{"formula": "the gas-phase reaction Al(Me-amd)Cl2 → AlCl2 + Me-amd", "case": "Me-amd: N,N'-dimethylacetamidinate", "xc": "rev-vdW-DF2//PBE0-D3(BJ)", "remark": "not checked against measurements", "enthalpy of reaction at 298 K [kJ mol⁻¹]": 478.0}
{"formula": "amorphous InGaZnO4 with 6.9 OH per nm²", "case": "reaction O-H* + Hf(NMe2)4 → O-Hf(NMe2)3* + HNMe2 (Hf(NMe2)4 = tetrakis(dimethylamido)hafnium) at a full inhibitor layer of butanethiol (bound by BuSH + OH* → C4H9S* + H2O; 5.2 per nm²), less one molecule per cell,, 1.16 nm² cell, gas at 10 Pa", "xc": "transition-state theory on rev-vdW-DF2//r2SCAN+rVV10", "remark": "not checked against measurements; a surface atom is drawn up, over an unknown barrier; an unconfirmed saddle; one patch of a glass that a learned potential made; the slab has a lower form; with estimated vibrations", "Arrhenius activation energy for reaction from the adsorbed state (250 °C) [eV]": 1.43, "log10(k/s⁻¹) from the adsorbed state at 250 °C": -3.9, "log k_b (base 10, backward reaction, s⁻¹) at 250 °C": 8.5, "decadic logarithm of the reaction probability per incident molecule at 250 °C": -19.3}
{"formula": "surface dissociation step OSiO* + * → SiO* + O* on Al/Ir-terminated IrAl(110)", "xc": "harmonic transition-state theory on RPBE//rev-vdW-DF2", "remark": "a pose that displaces a surface atom is lower", "log10(k_rev/s⁻¹) at 300 °C, per site at unit coverages": 5.1}
{"formula": "ZnSe (zinc selenide)", "sg": "F4̄3m", "case": "H interstitial at the (111) intrinsic stacking fault, charge state +1", "xc": "DFT (r2SCAN)", "remark": "not checked against measurements", "minimum segregation energy over sites in the planar fault, for the side of the polar fault on which the defect has the lower energy, negative if bound to the fault [eV]": -0.048}
{"formula": "(325̄3) twin boundary of TaN in its WC-type structure", "xc": "DFT (r2SCAN)", "remark": "not checked against measurements; a lower structure may exist", "Griffith work of fracture to the crystal's plain, relaxed surfaces [J/m²]": 3.79}
{"formula": "the aqueous cleavage of the Ga-As bond of Ga(OH)2(H2O)-AsH2 (a cluster model of GaAs) by water", "case": "6 further explicit waters, in pure water, hydrolysis", "xc": "ωB97M-V/C-PCM//B3LYP-D4", "remark": "this method missed its lab check; includes the metal's uptake of water; the metal may hold too few waters", "relative Gibbs energy of the pre-reactive complex (25 °C, separated reactants as zero) [kJ mol⁻¹]": -20.7, "ΔG‡ of the first step (H transfer) measured from the separated reactants at 25 °C [kJ mol⁻¹]": 74.5, "ΔG(intermediate) vs. separated reactants (bond intact, no new ligand on the metal except H2O, 25 °C) [kJ mol⁻¹]": 22.2, "Gibbs free energy of the product complex relative to the separated reactants at 25 °C [kJ mol⁻¹]": -2.1}
{"formula": "non-crystalline SiO₂ carrying 4.1 Si-CH₃ terminations per nm² of surface", "case": "C atom (in C3H6O2; bonded to 2 H and 2 C) of reacted EtCOOH (turned into C4H9O2 (with CH3 from the slab, on Si)), adsorbed at an areal density of 0.69/nm²", "xc": "HSE06 ΔSCF on r2SCAN+rVV10 geometries", "remark": "its lab check passed, but had no case like this; one small patch, and a learned potential made the glass; other products may be lower", "C 1s binding energy (referenced to the vacuum level of the adsorbate-free surface, calibrated to one measured line) [eV]": 290.00}
{"formula": "Si substituting for Al at the coincidence interface of RuAl(110) with Si-terminated 3C-SiC(111)", "case": "one solute atom per 1.64 nm², matched at 13:20 surface cells, rotated by 16.1°, SiC strained by 0.8% and -1.3%", "xc": "DFT (PBEsol)", "remark": "the same calculation in r2SCAN missed its lab check; an idealized interface, with no sites tried inside the SiC; includes a transfer of charge that parted faces wouldn't have", "Rice-Wang strengthening energy per solute atom (positive = strengthening, negative = embrittling), solute remaining on the SiC surface [eV]": 2.76}
{"formula": "bare (0001) face of ruthenium", "case": "dicarbonyl(cyclopentadienyl)(ethyl)ruthenium adsorbed on a full inhibitor layer of butanethiol (bound by BuSH → C4H9S* + ½ H2; 5.7 per nm²), less one molecule per cell,, surface cell area 1.57 nm²", "xc": "r2SCAN+rVV10", "closest-contact distance r_min from adsorbate H to inhibitor H [Å]": 2.20, "precursor Ru height relative to the top of the undisturbed layer (highest heavy atom) [Å]": 1.8, "Q_Bader(adsorbate) [e]": -0.01}
{"formula": "Sr-doped tetragonal (P42/nmc) ZrO₂ with Sr on 6.25% of cation sites and compensating vacancies on 3.12% of O sites", "case": "zero pressure, one Zr₃₀Sr₂O₆₂ SQS", "xc": "hybrid DFT (HSE06)", "remark": "not checked against measurements", "computed band-gap energy (counting any defect levels) [eV]": 5.7}
{"formula": "NH₂ elimination from gaseous Ta(NH₂)₂⁺ yielding Ta(NH₂)⁺", "xc": "ωB97M-V//ωB97X-D3(BJ)", "remark": "not checked against measurements; a ground state's spin is unsure", "0 K dissociation energy [eV]": 4.89}
{"formula": "surface reaction SiH₃CH₃_ads → SiH₂CH₃_ads + H_ads on single-crystal Cu(111)", "xc": "rev-vdW-DF2", "remark": "this method missed its lab check", "intrinsic activation energy of the surface step, from the adsorbed reactant [eV]": 0.07, "E_TS − E(gas-phase reactant) [eV]": -0.33}